TiZrMo<sub>2</sub>Si<sub>4</sub> (space group Pm); PET-OMAD-S (machine-learned potential) (remark: without LO-TO splitting); top zone-centre optical mode: 446 1/cm
Li4FeAs2 (space group Immm); LDA (remark: without LO-TO splitting); top zone-centre optical mode: 385 1/cm